DFT results

With TASK, we obtain for In2GaP3 [I-4m2] (-2% biaxial strain in the (110) plane) a me* of 0.19 m_0.
Calculations on AlB2N3 [Fmm2] with optB88-vdW yield a me* of 0.62 m_0.
Calculations on LaScAl2O6 [I-42m] with PBEsol yield a me* of 1.32 m_0.
With PBE+D3(BJ)+SOC, we obtain for ordered Sn0.5Si0.5O2 [Pc] a me* of 0.59 m_0.